Simulation summary

Calculations on Ru6CoNi3 [P4mm] (-3.6% biaxial strain in the (001) plane) with PET-OMat-S (machine-learned potential) yield a volume of 12.2 Å³/atom.